[harmonic transition-state theory on optB88-vdW//rev-vdW-DF2] splitting of an acac ligand from adsorbed Ru(acac)3, giving adsorbed Ru(acac)2 and co-adsorbed acac, on the ruthenium (10-15) surface precovered with 5.9 CO per square nanometre, 1.69 nm² cell, acac: acetylacetonate (remark: the same calculation in rev-vdW-DF2 missed its lab check on clean surfaces' barriers; any barrier to entering the layer is left out; may be too fast, as any rise to the separated fragments isn't counted): log10 of the reactive uptake coefficient at 300 °C, excluding site blocking by the layer = 0.0
[harmonic transition-state theory on RPBE//rev-vdW-DF2] CH3OH* → CH2OH* + H* on EtCp-precovered Ir(111) (1.9 EtCp/nm²), 1.61 nm² cell (remark: any barrier to entering the layer is left out): log10 of the reactive uptake coefficient at 300 °C, excluding site blocking by the layer = -11.8
[harmonic transition-state theory on optB88-vdW//rev-vdW-DF2] elementary step RhH(PF3)4* → Rh(PF3)4* + H* on NH-covered Rh(111) with 5.7 preadsorbed NH per nm², 1.57 nm² cell (remark: the same calculation in rev-vdW-DF2 missed its lab check on clean surfaces' barriers; any barrier to entering the layer is left out; may be too fast, as any rise to the separated fragments isn't counted): log10 of the reactive uptake coefficient at 300 °C, excluding site blocking by the layer = 0.0
[harmonic transition-state theory on optB88-vdW//rev-vdW-DF2] H* release from Mo((CH3)3CN)2(N(CH3)2)2* to form Mo((CH3)3CN)2(CH3NCH2)(N(CH3)2)* on Mo(321) bearing a coadsorbed O layer of 7.8 atoms per nm², 1.67 nm² cell (remark: the same calculation in rev-vdW-DF2 missed its lab check on clean surfaces' barriers; the layer rearranges into a higher form than its reference, and a lower one may exist; may be too fast, as any rise to the separated fragments isn't counted): log10 of the reactive uptake coefficient at 300 °C, excluding site blocking by the layer = 0.0